| Crystal | Space group | Case | Theory | Remark | Refractive index | Birefringence | lab value |
|---|---|---|---|---|---|---|---|
| scheelite-type europium(II) tungstate | - | at the r²SCAN equilibrium geometry | r²SCAN with independent particles and HSE06's gap | at long wavelengths | 2.44 | 0.112 | - |
| rocksalt sodium bromide | Fm-3m, No. 225 | structure from r2SCAN with the rVV10 vdW correction | r²SCAN+rVV10 with independent particles and HSE06's gap, at 589 nm | - | 1.72 | 0.000 | refractive index 1.6412 (B1, at 589 nm) |
| orthorhombic barium magnesium fluoride (BaMgF4) | Cmc21, No. 36 | - | BLYP | of the electrons alone, at long wavelengths | 1.49 | 0.0322 | refractive index 1.4604 (single crystal, at 1064.2 nm, middle principal value, 298 K) |
| B1 potassium fluoride | - | at the r²SCAN equilibrium geometry | r²SCAN with independent particles and G0W0's gap, at 589 nm | - | 1.36 | 0.000 | refractive index 1.344 (cubic, at 5000 nm) |
| Ca3Al2Si3O12 | Ia-3d | - | PBE+D3 | of the electrons alone, at long wavelengths | 1.80 | 0.000 | refractive index 1.743 (grossular, single crystal, at 589 nm) |
| sphalerite (zinc sulphide) | - | - | revPBE | of the electrons alone, at long wavelengths | 2.42 | 0.000 | refractive index 2.36 (β, single crystal, at 600 nm); ZnS (wurtzite, P63mc): size of the birefringence 0.02 |
| C | Fd-3m | on the r2SCAN structure | r²SCAN with independent particles and r²SCAN's gap, at long wavelengths | - | 2.39 | 0.000 | refractive index 2.42 (diamond, average index); C (graphite, P63/mmc): size of the birefringence 0.5 (single crystal) |
| BaZnP2O7 | P-1 | - | B3LYP | of the electrons alone, at long wavelengths | 1.63 | 0.0520 | - |
| wurtzite gallium nitride | - | - | HSEsol | of the electrons alone, at long wavelengths | 2.26 | 0.0311 | refractive index 2.5 (298 K) |
| tetragonal zinc tantalate (ZnTa2O6) | P42/mnm, No. 136 | - | DFT-LDA | of the electrons alone, at long wavelengths | 2.38 | 0.0821 | - |
| cubic lead(II) fluoride (PbF2) | Fm-3m, No. 225 | - | PBE0 | of the electrons alone, at long wavelengths | 1.73 | 0.000 | refractive index 1.767 (CaF2 type, at 589 nm) |
| 1T-zirconium disulfide | - | - | r²SCAN+D3 | of the electrons alone, at long wavelengths | 2.85 | 0.836 | refractive index 3.14 (at 589 nm, middle principal value) |
| trigonal CTGS (Ca3Ga3TaSi2O14) | P321, No. 150 | - | revPBE | of the electrons alone, at long wavelengths | 1.86 | 0.0749 | - |
| fluorite-type strontium chloride | - | structure from r2SCAN with the rVV10 vdW correction | r²SCAN | of the electrons alone, at long wavelengths | 1.67 | 0.000 | refractive index 1.65 (at 589 nm) |
| zincblende gallium arsenide | - | at the r²SCAN equilibrium geometry | GGA-PBEsol | on the structure from r²SCAN, of the electrons alone, at long wavelengths | 3.80 | 0.000 | refractive index 3.3 (298 K) |
| BaZnF4 | Cmc21 | - | r²SCAN0 | of the electrons alone, at long wavelengths | 1.51 | 0.0272 | refractive index 1.524 (at 530 nm, greatest principal value) |